{"formula": "monoclinic HfO2", "case": "O_i, in its lowest form at each charge", "xc": "HSE06", "remark": "not checked against measurements", "ΔE^f (q = 0, hydrostatic, ΔV/V0 = -1.5%) [meV]": 62, "ΔE^f (q = 0, hydrostatic, ΔV/V0 = +1.5%) [meV]": -62, "E_form(ε_biax = -2%) − E_form(ε_biax = 0), (001) plane, q = 0 [meV]": 81, "E_form(ε_biax = +2%) − E_form(ε_biax = 0), (001) plane, q = 0 [meV]": -93, "formation energy relative to the unstrained crystal at -1% strain under [100] uniaxial stress, defect charge 0 [meV]": -2, "formation energy relative to the unstrained crystal at +1% strain under [100] uniaxial stress, defect charge 0 [meV]": -3}
{"formula": "4H-SiC", "sg": "P63mc", "case": "Ru on Si's site, in its lowest form at each charge", "xc": "HSE06", "remark": "not checked against measurements", "formation energy change ΔE_form at the VBM for defect charge +1 and a -1.5% hydrostatic change in cell volume [meV]": 96, "formation energy change ΔE_form at the VBM for defect charge +1 and a +1.5% hydrostatic change in cell volume [meV]": -92, "E_form(ε_biax = -2%) − E_form(ε_biax = 0), (001) plane, q = +1, EF = EV [meV]": 306, "E_form(ε_biax = +2%) − E_form(ε_biax = 0), (001) plane, q = +1, EF = EV [meV]": -136, "ΔE_form (-1% strain, uniaxial stress ∥ [100], q = +1, EF at VBM, most stable orientation) [meV]": 101, "ΔE_form (+1% strain, uniaxial stress ∥ [100], q = +1, EF at VBM, most stable orientation) [meV]": -15}
{"formula": "wurtzite AlN", "case": "nearest-neighbor O_N–Si_Al pair, in its lowest form at each charge", "xc": "HSE06", "remark": "the pair may not be bound; not checked against measurements", "formation energy change ΔE_form at the VBM for defect charge +2 and a -1.5% hydrostatic change in cell volume [meV]": -57, "formation energy change ΔE_form at the VBM for defect charge +2 and a +1.5% hydrostatic change in cell volume [meV]": 54, "E_form(ε_biax = -2%) − E_form(ε_biax = 0), (001) plane, q = +2, EF = EV [meV]": -470, "E_form(ε_biax = +2%) − E_form(ε_biax = 0), (001) plane, q = +2, EF = EV [meV]": 458, "ΔE_form (-1% strain, uniaxial stress ∥ [100], q = +2, EF at VBM, most stable orientation) [meV]": -92, "ΔE_form (+1% strain, uniaxial stress ∥ [100], q = +2, EF at VBM, most stable orientation) [meV]": 87}
{"formula": "diamond cubic Si", "sg": "Fd-3m", "case": "interstitial Zn, in its lowest form at each charge", "xc": "HSE06", "formation energy change ΔE_form at the VBM for defect charge +1 and a -1.5% hydrostatic change in cell volume [meV]": 102, "formation energy change ΔE_form at the VBM for defect charge +1 and a +1.5% hydrostatic change in cell volume [meV]": -99, "E_form(ε_biax = -2%) − E_form(ε_biax = 0), (001) plane, q = +1, EF = EV [meV]": 251, "E_form(ε_biax = +2%) − E_form(ε_biax = 0), (001) plane, q = +1, EF = EV [meV]": -16, "change in defect formation energy at -1% strain under uniaxial stress along [110], charge state +1, Fermi level at the VBM [meV]": 111, "change in defect formation energy at +1% strain under uniaxial stress along [110], charge state +1, Fermi level at the VBM [meV]": -3}